{"formula": "H-covered GaN(0001)", "case": "neutral Sb atom on N's site, H on three top atoms in four, 1.05 nm² cell", "xc": "r2SCAN+rVV10", "Bader charge of the Sb atom (in the sixth atomic layer) [e]": -0.70}
{"formula": "tetragonal germanium(IV) oxide", "case": "As–As defect pair (As_Ge–As_Ge), charge +1, spin 1/2, about C2v symmetry, nucleus: Ge with 6 O at 1.85 to 1.92 Å, 2.87 Å from the atom with the most spin", "xc": "HSE", "remark": "this charge is never the stable one", "quadrupole coupling eQVzz/h of ⁷³Ge [MHz]": 18.0, "field-gradient asymmetry η": 0.83, "net spin on the atom (in its Voronoi cell) [electrons]": 0.007, "net s spin on the atom (in its PAW sphere) [electrons]": 0.006, "net p spin on the atom (in its PAW sphere) [electrons]": -0.001, "net d spin on the atom (in its PAW sphere) [electrons]": 0.001}
{"formula": "m-hafnium(IV) oxide", "case": "Ta–H defect pair (Ta_Hf–H_i), charge -1, spin 1/2, about C1 symmetry, nucleus: Hf with 7 O at 2.01 to 2.28 Å, 3.9 Å from the atom with the most spin", "xc": "HSE", "remark": "hardly checked against measurements for such a metal; the isotropic part lacks core polarization", "isotropic ¹⁷⁷Hf hyperfine coupling a [MHz]": 6.96, "axial ¹⁷⁷Hf hyperfine coupling b (A∥ = a + 2b) [MHz]": 0.40}
{"formula": "nickel disilicide", "case": "open step edge parallel to [11-2] between (111) terraces, cubic fluorite, unreconstructed, terrace termination: full Si-Ni-Si layer, step height: one layer, vicinal plane: (597), terrace width: 13.3 Å, edge: second lowest in PBEsol energy at midpoint μ, least coordinated edge atom: Si (CN 5), Si excess over bulk and terraces: 1 per period, reported atom: Si (CN 5 within 2.80 Å)", "xc": "GGA-PBEsol", "outward displacement from the bulk site (normal to the vicinal surface) [Å]": -0.24, "mean change in its bond lengths from the bulk [%]": -2.8}
{"formula": "Ag interstitial in a-Ru50Zr50", "case": "relaxation started from the biggest holes in the network, averaged over sites", "xc": "r²SCAN", "remark": "this method missed its lab check; a learned potential made the glass; single hops understate the barrier to diffusion", "barrier of the easiest single hop [eV]": 1.10}
{"formula": "zinc blende gallium monoarsenide", "case": "Be–N defect pair (Be_Ga–N_As), charge -1, atom: Ga with 1 N at 2.06 Å and 3 As at 2.51 to 2.53 Å, 2.1 Å from the defect", "xc": "r²SCAN", "Bader charge of Ga (ground state) [e]": 0.87, "change in the Bader charge of Ga (from the perfect crystal) [e]": 0.20}
{"formula": "amorphous Ga-Zn-O with Ga:Zn = 5:1", "case": "O atom (bonded to 2 Ga and 1 Zn; 3.25 Å from the defect) at interstitial H (charge +1; as a hydroxyl; nearest metals Ga at 2.5 Å, Ga at 2.6 Å, Ga at 2.6 Å, Ga at 2.7 Å and Ga at 3.3 Å)", "xc": "HSE06 on r2SCAN geometries", "remark": "such values missed their lab check; a learned potential made the glass; includes a lasting rearrangement of the glass", "quadrupole coupling C_Q of ¹⁷O [MHz]": 6.27}
{"formula": "MgO", "sg": "Fm-3m", "case": "Sc on Mg's site next to Ti on Mg's site, charge +1, spin 1, about C2v symmetry, nucleus: Sc with 6 O at 2.10 to 2.13 Å, part of the defect, 2.88 Å from the atom with the most spin", "xc": "DD-PBE0 on HSE06 geometries", "net spin on the atom (in its Voronoi cell) [electrons]": 0.101}
{"formula": "reaction AlH(CH3)2* → AlH(CH3)* + CH3* on Al-terminated γ-TiAl(110) precovered with 17.5 Al per nm²", "case": "1.37 nm² of surface per periodic cell", "xc": "harmonic transition-state theory on rev-vdW-DF2", "remark": "this method missed its lab check on clean surfaces' barriers; an adsorbed state may be short-lived; the barrier may be far too high, as the top wasn't joined to the reactant; no saddle, as the path falls straight to the products", "log10 of the forward rate constant in s⁻¹ (200 °C)": 8.0, "log10 of the forward rate constant in s⁻¹ (300 °C)": 8.7, "log10 of the forward rate constant in s⁻¹ (400 °C)": 9.2}
{"formula": "tetragonal strontium titanium trioxide", "case": "substitutional Pt on the Ti site, charge -1, spin 1/2, about C1 symmetry, nucleus: O with 1 Ti at 1.88 Å, 1 Pt at 2.01 Å and 3 Sr at 2.63 to 2.90 Å, 2.01 Å from the atom with the most spin, mean of 2 alike", "xc": "HSE", "remark": "some of the distortion may be the host's own", "principal ¹⁷O hyperfine value (smallest in size) [MHz]": -12.1, "principal ¹⁷O hyperfine value (middle in size) [MHz]": -12.1, "principal ¹⁷O hyperfine value (largest in size) [MHz]": -18.4, "core-polarization part of the isotropic ¹⁷O hyperfine coupling [MHz]": 1.19}
{"formula": "splitting of RhCl(CO)2* into RhCl(CO)* and CO* on the (111) face of rhodium with preadsorbed aluminum at 11.9 × 10¹⁴ cm⁻²", "case": "1.01 nm² of surface per periodic cell", "xc": "harmonic transition-state theory on RPBE//rev-vdW-DF2", "remark": "a bond is so stretched that an adsorbate may be little more than its pieces; an adsorbed state may be short-lived; it may split as it lands; the search may have missed a lower arrangement of the layer; may be too fast, as any rise to the separated fragments isn't counted", "log10 of the forward rate constant in s⁻¹ (200 °C)": 5.0, "log10 of the forward rate constant in s⁻¹ (300 °C)": 6.4, "log10 of the forward rate constant in s⁻¹ (400 °C)": 7.3}
{"formula": "amorphous In-Zn oxide (In:Zn = 1:3)", "case": "O atom (bonded to 2 In and 2 Zn; 2.65 Å from the defect) at an O vacancy (charge 0; the missing O was bonded to 2 In and 2 Zn; nearest metals In at 1.5 Å, In at 2.0 Å, Zn at 2.5 Å, Zn at 2.9 Å and Zn at 3.0 Å)", "xc": "HSE06 on r2SCAN geometries", "remark": "such values missed their lab check; a learned potential made the glass; includes a lasting rearrangement of the glass", "quadrupole coupling C_Q of ¹⁷O [MHz]": 2.35}
{"formula": "monoclinic ZrO2", "sg": "P21/c", "case": "C on O's site next to Mg on Zr's site, charge -1, spin 1/2, on the O site with 3 Zr at a mean 2.09 Å, about C1 symmetry, nucleus: C with 1 O at 1.40 Å, 3 Zr at 2.27 to 2.61 Å and 1 Mg at 2.50 Å, part of the defect and with the most spin", "xc": "DD-PBE0 on HSE06 geometries", "remark": "this charge is never the stable one", "isotropic ¹³C hyperfine coupling a [MHz]": 36.9, "axial ¹³C hyperfine coupling b (A∥ = a + 2b) [MHz]": 53.5, "net spin on the atom (in its Voronoi cell) [electrons]": 0.592}
{"formula": "diamond cubic elemental silicon", "sg": "Fd-3m, cubic", "case": "Au–Se defect pair (Au_Si–Se_Si), charge +2, spin 1/2, about Cs symmetry, nucleus: Si with 4 Si at 2.34 to 2.37 Å, 6.08 Å from the atom with the most spin, mean of 2 alike", "xc": "PBEsol on HSE06 geometries", "net spin on the atom (in its Voronoi cell) [electrons]": 0.033}
{"formula": "Al2O3 on In0.5Ga0.5As(001) with As termination", "case": "Al atom (bonded to 5 O at 1.84 to 2.12 Å and 1 As at 2.73 Å; bonded to the added O; 1.4 Å into the amorphous Al2O3 from the interface) at an As dangling bond (backed by one Al, one Ga and one In) with added OH (charge -1; spin moment 1 μB; 0.1 Å into the In0.5Ga0.5As from the interface) in a stack", "xc": "PBEsol ΔSCF on HSE06 geometries", "remark": "atoms' shifts narrowly missed their lab check; one small model of the interface; the alloy is an ordered stand-in; the passivant doesn't stay bonded at the defect; the defect has rebonded away from its first site; the frozen core made Al's shifts 12% off in test molecules", "initial-state part of the Al 2p shift (relative to the same atom without the defect) [eV]": -0.37, "final-state (screening) part of the Al 2p shift (relative to the same atom without the defect) [eV]": -0.06}
{"formula": "single Se atom on suspended monolayer h-BN with a tetravacancy formed by removing one N and its three nearest neighbours, its 6 edge atoms substituted by O", "xc": "transition-state theory on rev-vdW-DF2 on r2SCAN+rVV10 geometries", "remark": "not checked against measurements; the atom probably desorbs more easily than it passes; rough, by a factor of ten or more; no tunnelling", "log10 of the rate of crossing the barrier through the sheet in s⁻¹ (from where it lands, 25 °C)": -10.8, "log10 of the rate of crossing the barrier through the sheet in s⁻¹ (from where it lands, 400 °C)": 1.4}
{"formula": "rutile (titanium(IV) oxide)", "case": "substitutional vanadium on the Ti site, charge +1, atom: Ti with 6 O at 1.88 to 2.13 Å, 3.5 Å from the defect", "xc": "r2SCAN ΔSCF", "remark": "such values missed their lab check, which had only other elements", "core-level Ti 2p binding-energy shift (relative to the perfect crystal) [eV]": -0.07, "initial-state part of the Ti 2p shift (relative to the perfect crystal) [eV]": -0.10, "final-state (screening) part of the Ti 2p shift (relative to the perfect crystal) [eV]": 0.03}
{"formula": "vacant oxygen site near the boundary between the Al2O3 overlayer and arsenic-terminated GaAs(001)", "case": "2.5 Å into the amorphous Al2O3 from interface 1, the upper As-terminated (001) face of GaAs against Al2O3, at a site bonded to 3 Al, Fermi level at the VBM of GaAs, against O2 molecules", "xc": "HISS", "remark": "one site in one model; not checked against measurements", "formation energy (charge +1) [eV]": 7.46, "formation energy (charge 0) [eV]": 6.89}
{"formula": "a free-standing (011) film of 4 cation layers cut from polar orthorhombic (Pca21) Hf0.5Zr0.5O2", "case": "polar axis c, Hf and Zr in alternate planes, with 3 H2O taken up on each face and 1 × (H⁺ taken off on the positive face and H⁺ added on the negative face) per 37 Å² cell", "xc": "r2SCAN+rVV10", "remark": "not checked against measurements", "surface stress along the cell's 5.25 Å edge (positive if tensile) [N/m]": -0.35, "surface stress perpendicular to the cell's 5.25 Å edge (positive if tensile) [N/m]": 0.67, "magnitude of the shear surface stress along the cell's 5.25 Å edge [N/m]": 0.10}
{"formula": "transition structure for formation of SiClF3 and TiCl3F via gas-phase ligand exchange of SiF4 with TiCl4", "case": "along the singlet reaction coordinate", "xc": "ωB97X-D3(BJ)", "Ti-F distance (forming bond) [Å]": 2.07, "Ti-F Mayer bond order (forming bond)": 0.33}
{"formula": "zirconium boride", "sg": "P6/mmm, hexagonal", "case": "AlB2-type crystal, [2-1-10] tensile test, cell otherwise free to relax", "xc": "GGA-PBEsol", "remark": "not checked against measurements; in r2SCAN an instability sets in before the peak", "engineering tensile strain at the peak stress [%]": 27.5}
{"formula": "orthorhombic Hf0.5Zr0.5O2(100) on amorphous SiO2", "case": "O atom (bonded to 2 Si at 1.65 to 1.86 Å, 1 La at 2.46 Å and 1 Hf at 2.58 Å; bonded to the added La; 0.5 Å into the amorphous SiO2 from the interface) at an O vacancy with 2 La in place of Hf and Zr beside it (charge -2; 0.8 Å into the orthorhombic Hf0.5Zr0.5O2 from the interface) in a stack", "xc": "PBEsol ΔSCF on HSE06 geometries", "remark": "atoms' shifts narrowly missed their lab check; one small model of the interface; the alloy is an ordered stand-in", "core-level O 1s binding-energy shift (relative to the same atom without the defect) [eV]": -1.59, "initial-state part of the O 1s shift (relative to the same atom without the defect) [eV]": -1.28, "final-state (screening) part of the O 1s shift (relative to the same atom without the defect) [eV]": -0.31}
{"formula": "tungsten hemicarbide", "sg": "P-31m, trigonal", "case": "N diffusing interstitially, N on the C site with that C atom displaced, fastest direction, in the (001) plane, 1 bar each of NH3 and H2, dilute limit, no compound formation", "xc": "r2SCAN+rVV10 + harmonic transition-state theory on rescaled r2SCAN geometries and vibrations", "remark": "not checked against measurements; the lowest interstitial has a host atom off its site, which may take a high barrier to reach; in the undisturbed crystal it would dissolve less, bind to vacancies more strongly and perhaps move faster; one saddle of the network is mostly a move of host atoms, with an assumed prefactor; reaching this path from the most stable site may cost more", "log10 of the permeability in atoms/(m s) (100 °C)": -10.6, "log10 of the permeability in atoms/(m s) (400 °C)": 4.3, "log10 of the permeability in atoms/(m s) (800 °C)": 11.4}
{"formula": "barium and niobium co-doped Hf0.5Zr0.5O2, antipolar orthorhombic phase (Pbca), at 6.25% and 12.5% of cation sites, respectively", "case": "fully relaxed, single Hf13Zr13Nb4Ba2O64 SQS", "xc": "r2SCAN+rVV10", "effective coordination number of Ba": 7.0, "mean bond length of Ba [Å]": 2.514, "effective coordination number of O": 3.2, "mean bond length of O [Å]": 2.126}
{"formula": "ordered Ga0.75Al0.25P", "sg": "P-43m, cubic", "case": "substitutional Sc on the Ga site, ordered alloy, at the chemical-potential limit that minimizes the defect formation energy, μ_Sc = -2.35 eV and μ_Ga = 0 eV referenced to the elements", "xc": "r2SCAN with HSE06 band edges", "remark": "the defect may not keep this charge in a larger cell; not checked against measurements", "formation energy with Fermi level at valence band top (charge -1) [eV]": 4.25, "formation energy with Fermi level at valence band top (charge -2) [eV]": 7.01}
{"formula": "the reaction SiI2CH2CHCH2* → SiICH2CHCH2* + I* on Co/Si-terminated CoSi2(110)", "xc": "harmonic transition-state theory on optB88-vdW//rev-vdW-DF2", "remark": "the same calculation in rev-vdW-DF2 missed its lab check on barriers; the surface itself rearranges", "log10 of the backward rate constant in s⁻¹ (300 °C, per site at unit coverages)": 10.5}
{"formula": "thermal ALD of TiN on N/Ti-terminated TiN(100) from Ti(CH3)2Cp2, then (CH3)3CNH2", "case": "doses: 10 Pa for 2 s then 100 Pa for 10 s, with 5 s purges", "xc": "a mean-field microkinetic model on r2SCAN+rVV10//rev-vdW-DF2 (worse than guessing on published processes)", "remark": "this model missed its lab check; the model lacks some of a nitride's states, so a lack of growth may be false; the model has no sink for the precursor's carbon, so any that stays limits growth; no growth of TiN, with solid C favoured; that may be false, as this functional puts deposition too far uphill", "net N growth per cycle (200 °C) [atoms/nm²]": 0.00, "net Ti growth per cycle (200 °C) [atoms/nm²]": 0.00, "net N growth per cycle (300 °C) [atoms/nm²]": 0.00, "net Ti growth per cycle (300 °C) [atoms/nm²]": 0.00, "net N growth per cycle (400 °C) [atoms/nm²]": 0.00, "net Ti growth per cycle (400 °C) [atoms/nm²]": 0.00}
{"formula": "bare Cu2O(111)", "case": "reaction InMe3 → InMe2* + Me* (dissociative adsorption), calculated in a cell of 1.24 square nanometers", "xc": "HSE06-D3(BJ)//r2SCAN+rVV10", "remark": "r2SCAN+rVV10 missed its lab check on barriers; a lower path may exist; a more strongly bound state lies off this path; the gas binds more strongly elsewhere, from where a barrier would be higher; the reference surface relaxed to a lower form; the surface rearranged as it relaxed", "activation barrier (from the adsorbed state) [eV]": 0.22}
{"formula": "bixbyite In2O3", "sg": "Ia-3", "case": "Zr on In's site next to interstitial O, in its lowest form at each charge", "xc": "r²SCAN", "remark": "not checked against measurements", "relaxation volume (charge +1, Fermi level at the valence band top) [Å³]": 7.3, "relaxation volume (charge +1, Fermi level at the conduction band bottom) [Å³]": 12.7, "slope of the formation energy with tensile biaxial strain in the (001) plane (charge +1, Fermi level at the valence band top, minimum over orientations) [meV/%]": -98, "slope of the formation energy with tensile biaxial strain in the (001) plane (charge +1, Fermi level at the valence band top, maximum over orientations) [meV/%]": -47, "slope of the formation energy with tensile strain under uniaxial stress along [110] (charge +1, Fermi level at the valence band top, minimum over orientations) [meV/%]": -56, "slope of the formation energy with tensile strain under uniaxial stress along [110] (charge +1, Fermi level at the valence band top, maximum over orientations) [meV/%]": -7}
{"formula": "wurtzite GaN", "sg": "P63mc", "case": "Zn on Ga's site next to a vacancy of Ga, charge -1, spin 3/2, about C1 symmetry, nucleus: Ga with 4 N at 1.90 to 1.96 Å, 1.9 Å from the atom with the most spin", "xc": "DD-PBE0 on HSE06 geometries", "quadrupole coupling eQVzz/h of ⁶⁹Ga [MHz]": -11.5, "net spin on the atom (in its Voronoi cell) [electrons]": -0.001}
{"formula": "Mo3Al", "sg": "Pm-3n", "case": "In on Mo's site, rich limits set by the pure elements or spontaneous vacancies, ignoring other compounds", "xc": "RPBE on r2SCAN geometries", "remark": "not checked against measurements", "solution energy (Mo-rich, In from bulk In) [eV]": 2.43, "solution energy (Al-rich, In from bulk In) [eV]": 2.12}
{"formula": "P63mc 4H-SiC with 2.78% Tl occupancy of the C sublattice (1.3×10²¹ cm⁻³)", "case": "neutral dopant in a periodic supercell, hexagonal site with 4 Si neighbors, undoped r2SCAN lattice parameters, 3m site symmetry, without SOC", "xc": "LAK on r2SCAN geometries", "remark": "not checked against measurements; another form is close in energy, and other methods may prefer it", "computed mean energy of the second-lowest minority-spin impurity band in the gap (above the valence band edge) [eV]": 1.89, "computed bottom of the second-lowest minority-spin impurity band in the gap (above the valence band edge) [eV]": 1.51, "computed top of the second-lowest minority-spin impurity band in the gap (above the valence band edge) [eV]": 2.64, "filling of the second-lowest minority-spin impurity band in the gap [%]": 81, "share on Tl of the second-lowest minority-spin impurity band in the gap [%]": 33, "share on Tl's neighbors of the second-lowest minority-spin impurity band in the gap [%]": 28}